hexagonal gallium(III) nitride, Co$_\text{i}$ center, charge +2, spin 3/2, about C3v symmetry, nucleus: Ga with 4 N at 1.93 to 2.00 Å, 4.03 Å from the atom with the most spin, mean of 3 alike / PBEsol on HSE06 geometries (remark: the isotropic part lacks core polarization) / A$_{iso}$(⁶⁹Ga): 30.2 MHz / ⁶⁹Ga anisotropic hyperfine parameter b (A∥ = a + 2b): 3.16 MHz